## Fr₂NaGaCl₆ [Fm3̄m, #225]
r²SCAN+rVV10 results
Cl NQR frequency ν_NQR (highest line): 13.8 MHz

## Ba₂HfZrO₆ [Fm3̄m, #225]
DFT (r2SCAN) results
O NQR frequency ν_NQR (highest line): 0.118 MHz

## Cs₂CuScBr₆ [Fm3̄m, #225]
r²SCAN+rVV10 results
Br NQR frequency ν_NQR (highest line): 72.3 MHz

## BaRhB [P4/nmm, #129]
r²SCAN+rVV10 results
B NQR frequency ν_NQR (highest line): 0.361 MHz